First-principles data

an IrRuSi2Sr(100) slab (I-4m2, no. 119) (12.5 Å thick film) was studied in PBEsol, where its density of electronic states g(E) within roughly 0.2 eV on either side of the Fermi level equals 0.503 states/eV per atom.
a GeHfTa(100) slab (P4/nmm, no. 129) (9.5 Å thick film) was studied in PBEsol, where its density of electronic states g(E) within roughly 0.2 eV on either side of the Fermi level equals 0.787 states/eV per atom.
Within r²SCAN, an Al3Rh(0001) slab (P63/mmc, no. 194) (7.7 Å thick film) is found to have a density of electronic states g(E) within roughly 0.2 eV on either side of the Fermi level of 0.560 states/eV per atom.
A (110) film of InTa3 (≈7 Å thick, In → Cd substitution at the outermost In sites) was studied in r²SCAN, where its density of electronic states g(E) within roughly 0.2 eV on either side of the Fermi level equals 0.913 states/eV per atom.
The (001) surface of NiCu (I41/amd) (8.7 Å film) was studied in PBEsol, where its density of electronic states g(E) within roughly 0.2 eV on either side of the Fermi level equals 1.405 states/eV per atom, its spin polarisation of the electronic states near the Fermi level equals -62.27 % and its largest on-site spin moment equals 0.451 μB.
Mo3Ta3W2 (Immm, no. 71) was studied in PBEsol, where its density of electronic states g(E) within roughly 0.2 eV on either side of the Fermi level equals 0.450 states/eV per atom.
Within r²SCAN, the (0001) surface of RhPd3As8 (R-3) (3.5 Å film) is found to have a density of electronic states g(E) within roughly 0.2 eV on either side of the Fermi level of 0.403 states/eV per atom.
Within BLYP, an Al3Ni5(100) slab (Pbam, no. 55) (9.9 Å thick film) is found to have a density of electronic states g(E) within roughly 0.2 eV on either side of the Fermi level of 0.537 states/eV per atom.
Within r2SCAN+SOC, the (10-10) surface of Ca2Pd6As3 (P-62m) (12.6 Å film) is found to have a density of electronic states g(E) within roughly 0.2 eV on either side of the Fermi level of 0.332 states/eV per atom.
an AsHf2(10-10) slab (P-62m, no. 189) (6.2 Å thick film) was studied in PBEsol, where its density of electronic states g(E) within roughly 0.2 eV on either side of the Fermi level equals 0.880 states/eV per atom.
The (10-10) surface of Au5Cu (P-62m) (4.2 Å film) was studied in WC, where its density of electronic states g(E) within roughly 0.2 eV on either side of the Fermi level equals 0.257 states/eV per atom.
a Bi2SbTe(10-10) slab (R-3m, no. 166) (4.0 Å thick film) was studied in HSE06 (remark: doubtful), where its density of electronic states g(E) within roughly 0.2 eV on either side of the Fermi level equals 0.490 states/eV per atom.
a hexagonal iron germanide(10-11) slab (P6/mmm, no. 191) (10.6 Å thick film) was studied in HSE06, where its density of electronic states g(E) within roughly 0.2 eV on either side of the Fermi level equals 0.274 states/eV per atom, its spin polarisation of the electronic states near the Fermi level equals -3.50 % and its largest on-site spin moment equals 2.784 μB.
Within HSEsol, an Ag2LaSi2(100) slab (I4/mmm, no. 139) (4.3 Å thick film) is found to have a density of electronic states g(E) within roughly 0.2 eV on either side of the Fermi level of 0.361 states/eV per atom.
MoN2WZr (Cc, no. 9) was studied in HSE06, where its density of electronic states g(E) within roughly 0.2 eV on either side of the Fermi level equals 0.242 states/eV per atom.
a C3Mo4(11-20) slab (R3m, no. 160) (7.5 Å thick film) was studied in r2SCAN+SOC, where its density of electronic states g(E) within roughly 0.2 eV on either side of the Fermi level equals 0.528 states/eV per atom.